{"compound": "monoclinic Li8TeSe3O16", "space_group": "P2", "system": "V_Li× center (site 2 of 5), 28-atom simulation cell", "method": "PBEsol+SOC", "total spin moment per cell [μ_B]": 0.996, "maximum spin magnetic moment on a single atom [μ_B]": 0.491, "magnitude of the largest atomic orbital magnetic moment [μ_B]": 0.003}
{"compound": "monoclinic Ga5AlNP5", "space_group": "Pm", "system": "V_P× center (site 5 of 5), 24-atom simulation cell", "method": "r2SCAN", "remark": "doubtful", "total spin moment per cell [μ_B]": 0.236, "maximum spin magnetic moment on a single atom [μ_B]": 0.025}
{"compound": "Ag2ZnSnS4", "space_group": "I-42m", "system": "Cr substituting for Sn, 1 in 4", "method": "r2SCAN", "total spin moment per cell [μ_B]": 2.002, "maximum spin magnetic moment on a single atom [μ_B]": 2.289}
{"compound": "SiBiTe3", "system": "Pb_Bi center in a sheet, 1 out of 6", "method": "r²SCAN+rVV10", "remark": "doubtful", "total spin moment per cell [μ_B]": 0.467, "maximum spin magnetic moment on a single atom [μ_B]": 0.030}
{"compound": "monoclinic Ca2FeN2", "space_group": "C2/m", "system": "S_N center (next to 2 Fe), 1 out of 12", "method": "optB88-vdW", "remark": "not the ground state", "total spin moment per cell [μ_B]": 11.57}
{"compound": "trigonal In4Al2P3As3", "space_group": "P3m1", "system": "Pb_Al center (site 1 of 2), 1 out of 8", "method": "r2SCAN", "remark": "doubtful: the moment doesn't fit the electron count, so bands are partly filled on this k-mesh", "total spin moment per cell [μ_B]": 0.679, "maximum spin magnetic moment on a single atom [μ_B]": 0.079}
{"compound": "orthorhombic silicon disulfide", "system": "Ru_Si center, 1 out of 16", "method": "rVV10", "total spin moment per cell [μ_B]": 2, "maximum spin magnetic moment on a single atom [μ_B]": 1.032}
{"compound": "t-hafnium dioxide", "system": "Bi_Hf center, 1 out of 16", "method": "r2SCAN", "total spin moment per cell [μ_B]": 1, "maximum spin magnetic moment on a single atom [μ_B]": 0.155}
{"compound": "InSiTe3", "system": "Ga substituting for Si in a sheet, 1 in 6", "method": "r2SCAN", "total spin moment per cell [μ_B]": 0.989, "maximum spin magnetic moment on a single atom [μ_B]": 0.047}
{"compound": "orthorhombic Tl2Au4S3", "space_group": "Pmmn", "system": "V_Tl× center, 36-atom simulation cell", "method": "r2SCAN", "remark": "doubtful", "total spin moment per cell [μ_B]": 0.136, "maximum spin magnetic moment on a single atom [μ_B]": 0.021}
{"compound": "spinel nickel germanate", "system": "Ta_Ge center, 1 out of 4", "method": "PBEsol", "total spin moment per cell [μ_B]": 15, "maximum spin magnetic moment on a single atom [μ_B]": 1.508}
{"compound": "triclinic Ba2LaRuO6", "space_group": "P-1", "system": "V_O× center (site 3 of 3), 30-atom simulation cell", "method": "r2SCAN", "remark": "not the ground state", "total spin moment per cell [μ_B]": 7, "maximum spin magnetic moment on a single atom [μ_B]": 1.556}
{"compound": "orthorhombic CuAsSe2", "space_group": "Pnma", "system": "Mn_Cu center, 25% Mn doping", "method": "r²SCAN+D3(BJ)", "remark": "doubtful: the moment doesn't fit the electron count, so bands are partly filled on this k-mesh", "total spin moment per cell [μ_B]": 4.571, "maximum spin magnetic moment on a single atom [μ_B]": 4.301}
{"compound": "Mo2SSeTe2", "system": "Bi_Se center in a sheet, 1 out of 6", "method": "LDA", "remark": "doubtful", "total spin moment per cell [μ_B]": 0.466, "maximum spin magnetic moment on a single atom [μ_B]": 0.097}
{"compound": "ScVF6", "space_group": "Fm-3m", "system": "neutral Sc-on-V antisite, 32-atom cell", "method": "r2SCAN", "total spin moment per cell [μ_B]": 6, "maximum spin magnetic moment on a single atom [μ_B]": 1.641}
{"compound": "RbPbSbCl6", "space_group": "P312", "system": "neutral Pb-on-Cl antisite, 27-atom cell", "method": "PBEsol+D3(BJ)", "total spin moment per cell [μ_B]": 1, "maximum spin magnetic moment on a single atom [μ_B]": 0.575}
{"compound": "monoclinic Ga5Al2As5Sb2", "space_group": "Cm", "system": "V_Sb× center (next to 3 Al and 1 Ga), 42-atom simulation cell", "method": "PBEsol+D3", "remark": "doubtful: the moment doesn't fit the electron count, so bands are partly filled on this k-mesh", "total spin moment per cell [μ_B]": 0.666, "maximum spin magnetic moment on a single atom [μ_B]": 0.051}
{"compound": "orthorhombic Cs4Au2AsBi", "space_group": "Amm2", "system": "V_As× center, 32-atom simulation cell", "method": "r2SCAN", "remark": "doubtful", "total spin moment per cell [μ_B]": 1}
{"compound": "orthorhombic perovskite scandium aluminate", "system": "Sr_Sc center, 1 out of 8", "method": "r²SCAN+rVV10", "total spin moment per cell [μ_B]": 1, "maximum spin magnetic moment on a single atom [μ_B]": 0.156}
{"compound": "Rb2Cd2OSe2", "space_group": "C2/m", "system": "P substituting for Se, 1 in 8", "method": "r2SCAN", "total spin moment per cell [μ_B]": 1, "maximum spin magnetic moment on a single atom [μ_B]": 0.434}
{"compound": "hexagonal lanthanum fluoride sulfide", "space_group": "P-6m2", "system": "Se_F center, 1 out of 18", "method": "r²SCAN+rVV10", "total spin moment per cell [μ_B]": 1, "maximum spin magnetic moment on a single atom [μ_B]": 0.337}
{"compound": "tetragonal Na2PdH4", "space_group": "I4/mmm", "system": "V_Na× center, 28-atom simulation cell", "method": "LDA", "total spin moment per cell [μ_B]": 0.998, "maximum spin magnetic moment on a single atom [μ_B]": 0.130}
{"compound": "gahnite (zinc aluminate)", "system": "Se_Al center, 1 out of 16", "method": "M05-2X", "total spin moment per cell [μ_B]": 1, "maximum spin magnetic moment on a single atom [μ_B]": 0.470}
{"compound": "Fe3Ge", "space_group": "Pm-3m", "system": "Pd substituting for Ge, 1 in 8", "method": "r²SCAN+rVV10", "remark": "doubtful: the k-mesh, or the interpolation on it, may be too coarse", "total spin moment per cell [μ_B]": 60.44}